Compound	Space group	Theory	Average volume per atom [Å³/atom]
HfZr₂TaO₈	Amm2, no. 38	DFT (r2SCAN)	11.1